| Crystal | Case | Method | Remark | NH binding energy (positive = bound) vs. the free radical, charge state +2 before and after [eV] | NH binding energy (positive = bound) vs. the free radical, charge state +1 before and after [eV] | NH binding energy (positive = bound) vs. the free radical, charge state 0 before and after [eV] | Binding energy (positive if bound) relative to a free NH radical (Fermi level at the VBM of bixbyite In2O3) [eV] | Binding energy (positive if bound) relative to a free NH radical (Fermi level at mid-gap of bixbyite In2O3) [eV] | Binding energy (positive if bound) relative to a free NH radical (Fermi level at the CBM of bixbyite In2O3) [eV] |
|---|---|---|---|---|---|---|---|---|---|
| O vacancy with added NH near the interface of amorphous Al2O3 on bixbyite In2O3(001) | distance to interface 1: 0.0 Å, bixbyite In2O3 side | hybrid DFT (HSE06) | one site in one model; not checked against measurements | 2.28 | 4.04 | 5.30 | 2.28 | 3.31 | 5.30 |